According to HSE06 on r2SCAN geometries, an In atom (bonded to 5 O; 2.44 Å from the defect) at interstitial H (charge +1; as a hydroxyl; nearest metals Zn at 2.4 Å, Ga at 2.4 Å, In at 2.4 Å, In at 2.5 Å and Zn at 2.6 Å) in amorphous In-Ga-Zn oxide (In:Ga:Zn = 5:1:3) (remark: such values missed their lab check, which had only other elements; a learned potential made the glass) has a ¹¹⁵In quadrupole coupling C_Q (eQV_zz/h) of -354 MHz.
At the rev-vdW-DF2 level, Al(C2H5)3 adsorbed on an aluminum-terminated Al3Ta(110) slab precovered with 7.2 chlorine atoms per nm² (1.4 nm² cell) (remark: this method missed its lab check on clean surfaces; the surface itself rearranges; the layer rearranges into a lower form than its reference; may include a further rebuilding of the surface) shows an Ead (negative = bound) of -0.82 eV.